Simulation summary

Task: estimate the DFT-r2SCAN result for Y5BSe4 (space group I4/m).
Answer: heat of formation -1.78 eV per atom

Q: What does DFT-r2SCAN give for TbNi2Ir3 intermetallic (space group P6/mmm, hexagonal)?
A: The heat of formation is -0.46 eV per atom.

Q: What does DFT-r2SCAN give for RhAs (space group Pnma)?
A: The heat of formation is -0.52 eV per atom.

Q: What does DFT-HSE06 give for BaDy2S4 (space group Pnma)?
A: The heat of formation is -2.39 eV per atom.

Q: What does DFT-r2SCAN give for SrAg3 intermetallic (space group Pnma, orthorhombic)?
A: The heat of formation is -0.20 eV per atom.

Q: What does DFT-r2SCAN give for the zinc gallium oxide Zn3GaO4 (space group I-42m, tetragonal)?
A: The heat of formation is -1.56 eV per atom.

Q: What does DFT-r2SCAN give for the strontium gallium nitride SrGaN (space group P4/nmm, tetragonal)?
A: The heat of formation is -0.72 eV per atom.

Task: estimate the DFT-r2SCAN result for the yttrium iridium silicide Y5Ir4Si10 (space group P4/mbm, tetragonal).
Answer: heat of formation -0.95 eV per atom

Q: What does DFT-r2SCAN give for BaAs3 (space group C2/m)?
A: The heat of formation is -0.78 eV per atom.

Task: estimate the DFT-r2SCAN result for the lead platinum oxide Pb2PtO4 (space group Pbam, orthorhombic).
Answer: heat of formation -1.02 eV per atom

Task: estimate the DFT-r2SCAN result for TiRh2Be intermetallic (space group Fm-3m, cubic).
Answer: heat of formation -0.87 eV per atom

Task: estimate the r2SCANh result for the magnesium indium gallium oxide MgInGaO4 (space group P4122, tetragonal).
Answer: heat of formation -2.27 eV per atom

Task: estimate the DFT-r2SCAN result for Al2(CN2)3 (space group R-3c).
Answer: heat of formation -0.53 eV per atom

Task: estimate the r2SCAN+rVV10 result for the thallium tantalum chloride TlTaCl6 (space group C2/c, monoclinic).
Answer: heat of formation -1.59 eV per atom

Task: estimate the r2SCAN+U result for Li5Mn6O12 (space group P1).
Answer: heat of formation -2.12 eV per atom

Q: What does DFT-r2SCAN give for Y5Ga3 (space group P63/mcm)?
A: The heat of formation is -0.59 eV per atom.

Task: estimate the r2SCAN+rVV10 result for GeSe2 (space group C2/c, monoclinic).
Answer: heat of formation -0.26 eV per atom
As measured, GeSe2 (phase not stated) has a formation enthalpy of -93.2 kJ/mol (298.15 K).

Q: What does r2SCAN+D4 give for LaSb3O9 (space group Cmcm, orthorhombic)?
A: The heat of formation is -2.06 eV per atom.

Q: What does r2SCAN+rVV10 give for CsHgBi3 intermetallic (space group Cmcm, orthorhombic)?
A: The heat of formation is -0.20 eV per atom.

Q: What does r2SCAN+rVV10 give for CaCdSeS (space group P3m1)?
A: The heat of formation is -1.44 eV per atom.

Task: estimate the DFT-r2SCAN result for the calcium thorium niobium oxide CaThNb2O8 (space group C2, monoclinic).
Answer: heat of formation -3.39 eV per atom

Q: What does r2SCAN+rVV10 give for PrAlO3 (space group R-3c)?
A: The heat of formation is -3.65 eV per atom.

Task: estimate the r2SCAN+D4 result for silver subfluoride (Ag2F).
Answer: heat of formation -0.85 eV per atom
As measured, Ag2F (P-3m1) has a formation enthalpy of -50.3 kcal/mol.

Task: estimate the DFT-r2SCAN result for the cesium manganese fluoride Cs2MnF5 (space group P4/mmm, tetragonal).
Answer: heat of formation -3.02 eV per atom

Q: What does DFT-r2SCAN give for Au2ZnAl intermetallic (space group P4mm, tetragonal)?
A: The heat of formation is -0.31 eV per atom.

Task: estimate the DFT-r2SCAN result for the lanthanum iridium boride LaIr6B4 (space group P6/mmm, hexagonal).
Answer: heat of formation -0.55 eV per atom

Task: estimate the DFT-r2SCAN result for Rb4TeO5 (space group I4).
Answer: heat of formation -1.54 eV per atom

Task: estimate the DFT-r2SCAN result for Hf2TcAl intermetallic (space group P4/mmm, tetragonal).
Answer: heat of formation -0.56 eV per atom

Task: estimate the DFT-r2SCAN result for the palladium copper silicide Pd2CuSi4 (space group R-3m, rhombohedral).
Answer: heat of formation -0.14 eV per atom

Q: What does r2SCAN+rVV10 give for ordered Mg0.125Zn0.875O (space group P3m1, trigonal)?
A: The heat of formation is -1.82 eV per atom.

Task: estimate the DFT-r2SCAN result for the nickel vanadium oxide NiV2O6 (space group P-1, triclinic).
Answer: heat of formation -2.24 eV per atom

Q: What does DFT-r2SCAN give for K2NiF4-type Sr2FeO4?
A: The heat of formation is -2.53 eV per atom.